Computed values

Formula, System, Theory, Remark, Thermochemical threshold energy at 0 K [eV]
dissociative electron capture by gaseous Mo(OH)3 to form the Mo(OH)2⁻ anion and neutral OH, -, B2GP-PLYP-D3(BJ)//ωB97X-D3(BJ), not checked against measurements; spin-contaminated, 3.75
gas-phase dissociative electron attachment e⁻ + SiHMe → SiH + CH3⁻, -, r2SCAN-D4//ωB97X-D3(BJ), not checked against measurements, 3.03
process PtO(OH)(g) + e⁻ → Pt(OH)(g) + O⁺(g) + 2e⁻, -, PBE0-D3(BJ)//ωB97X-D3(BJ), not checked against measurements, 18.13
gas-phase dissociative ionization e⁻ + Rh(hfac)(CO) → Rh(CO)⁺ + hfac + 2 e⁻, hfac: hexafluoroacetylacetonato, ωB97M-V//ωB97X-D3(BJ), not checked against measurements, 11.27
"dissociative electron ionisation of isolated Zr(SiH3)4 (products: Zr(SiH3)3, SiH3⁺, 2 e⁻)", -, ωB97M-V//ωB97X-D3(BJ), not checked against measurements, 10.26
the gas-phase dissociative electron attachment e⁻ + TaF5(NHMe2) → TaF4(NHMe2) + F⁻, -, r2SCAN-D4//ωB97X-D3(BJ), not checked against measurements, 3.12
gas-phase dissociative electron attachment e⁻ + C5Me5H → C9H13⁻ (SMILES CC1=C(C)C(C)=C(C)[CH]1) + CH3, parent molecule: pentamethylcyclopentadiene, PBE0-D3(BJ)//ωB97X-D3(BJ), not checked against measurements, 1.53
the gas-phase dissociative electron attachment e⁻ + RhOCl2 → RhCl2⁻ + O, -, ωB97M-V//ωB97X-D3(BJ), "not checked against measurements; unsure, as CCSD(T) disagrees", -0.26
gas-phase dissociative ionization e⁻ + Ir(Me-amd)(cod) → Ir(cod)⁺ + Me-amd + 2 e⁻, "Me-amd: N,N'-dimethylacetamidinato, cod: 1,5-cyclooctadiene", r2SCAN-D4//ωB97X-D3(BJ), not checked against measurements, 10.49
the gas-phase dissociative ionization e⁻ + Mg(O2CH)2 → Mg(O2CH) + O2CH⁺ (rearranged) + 2 e⁻, -, B2GP-PLYP-D3(BJ)//ωB97X-D3(BJ), not checked against measurements, 13.11
SiFBrI⁻ + Br dissociation channel of electron attachment to an isolated SiFBr2I molecule, -, PBE0-D3(BJ)//ωB97X-D3(BJ), not checked against measurements, 0.85
process SiH2FBr(g) + e⁻ → SiHFBr(g) + H⁺(g) + 2e⁻, -, B2GP-PLYP-D3(BJ)//ωB97X-D3(BJ), not checked against measurements, 17.43
gas-phase ion-pair formation e⁻ + NbO(OMe)2 → NbO(OMe)⁺ + OCH3⁻ + e⁻, -, PBE0-D3(BJ)//ωB97X-D3(BJ), not checked against measurements, 10.31
dissociative electron attachment to gas-phase SiO(OH)2 forming OH⁻ and SiO(OH), -, B2GP-PLYP-D3(BJ)//ωB97X-D3(BJ), not checked against measurements, 3.62
gas-phase ion-pair formation e⁻ + SiH3Me → SiH3⁺ + CH3⁻ + e⁻, -, ωB97M-V//ωB97X-D3(BJ), not checked against measurements, 11.74
the gas-phase dissociative electron attachment e⁻ + AlFBr2 → AlFBr + Br⁻, -, PBE0-D3(BJ)//ωB97X-D3(BJ), not checked against measurements, 0.87
"dissociative electron ionisation of isolated NiPr (products: CH3CHN, CH3⁺, 2 e⁻)", parent molecule: isopropylnitrene, r2SCAN-D4//ωB97X-D3(BJ), not checked against measurements, 10.89
gas-phase ion-pair formation e⁻ + MoO2Cl2(NHMe2) → MoO2Cl2⁻ + HNMe2⁺ + e⁻, -, ωB97M-V//ωB97X-D3(BJ), not checked against measurements, 6.34
gas-phase DEA reaction WCl4Br + e⁻ → WCl3Br + Cl⁻, -, ωB97M-V//ωB97X-D3(BJ), not checked against measurements, -0.96
gas-phase ion-pair formation e⁻ + Ru(CO)(PMe3) → Ru(CO)⁻ + PMe3⁺ + e⁻, -, B2GP-PLYP-D3(BJ)//ωB97X-D3(BJ), not checked against measurements; a ground state's spin is unsure; spin-contaminated, 8.87
gas-phase ion-pair formation e⁻ + Si(CH2SiMe3)F3 → SiF3⁻ + CH2SiMe3⁺ (rearranged) + e⁻, -, ωB97M-V//ωB97X-D3(BJ), not checked against measurements, 8.30
gas-phase dissociative ionization e⁻ + GeCl3(StBu) → GeCl2(StBu)⁺ + Cl + 2 e⁻, -, B2GP-PLYP-D3(BJ)//ωB97X-D3(BJ), not checked against measurements, 11.05
process CoH2F(g) + e⁻ → CoH2(g) + F⁺(g) + 2e⁻, -, ωB97M-V//ωB97X-D3(BJ), "not checked against measurements; a ground state's spin is unsure; a species has a lower, rearranged form", 20.69
gas-phase dipolar dissociation e⁻ + V(OH) → V⁺ + OH⁻ + e⁻, -, B2GP-PLYP-D3(BJ)//ωB97X-D3(BJ), not checked against measurements, 9.19
IF5⁻ + F dissociation channel of electron attachment to an isolated IF6 molecule, -, PBE0-D3(BJ)//ωB97X-D3(BJ), not checked against measurements, -1.47
process TiClBr3(g) + e⁻ → TiBr3(g) + Cl⁺(g) + 2e⁻, -, CCSD(T)//ωB97X-D3(BJ), not checked against measurements; some of this molecule's thresholds have a large triples correction, 16.91
the gas-phase dissociative electron attachment e⁻ + CHF2CF2 → C2HF3 + F⁻, "parent molecule: 1,1,2,2-tetrafluoroethyl radical", PBE0-D3(BJ)//ωB97X-D3(BJ), not checked against measurements, -0.61
gas-phase dissociative ionization e⁻ + Si(NEtMe)(OMe)2 → Si(OMe)2 + NEtMe⁺ (rearranged) + 2 e⁻, -, PBE0-D3(BJ)//ωB97X-D3(BJ), not checked against measurements, 7.22
the gas-phase ion-pair formation e⁻ + C2N2 → CN⁺ + CN⁻ + e⁻, parent molecule: cyanogen, ωB97M-V//ωB97X-D3(BJ), not checked against measurements, 16.02
gas-phase dissociative ionization e⁻ + W(CO)4(SMe2) → W(CO)4 + Me2S⁺ + 2 e⁻, -, B2GP-PLYP-D3(BJ)//ωB97X-D3(BJ), not checked against measurements, 10.44
process RhClBr(g) + e⁻ → RhCl(g) + Br⁺(g) + 2e⁻, -, B2GP-PLYP-D3(BJ)//ωB97X-D3(BJ), not checked against measurements, 14.16
gas-phase dissociative ionization e⁻ + NEt → CH3CHN⁺ (rearranged) + H + 2 e⁻, parent molecule: ethylnitrene, B2GP-PLYP-D3(BJ)//ωB97X-D3(BJ), not checked against measurements, 7.62